DFT results

Compound; System; Theory; Remark; ¹⁷⁷Hf Fermi contact hyperfine interaction [MHz]; Dipolar ¹⁷⁷Hf hyperfine coupling constant T (A∥ = a_iso + 2T) [MHz]
monoclinic hafnium oxide; pair made of Mg substituting for Hf and W substituting for Hf, charge -2, spin 1, about C1 symmetry, nucleus: Hf with 7 O at 2.04 to 2.25 Å, 3.42 Å from the atom with the most spin; HSE06; "hardly checked against measurements for such a metal; the isotropic part lacks core polarization"; 8.00; 0.24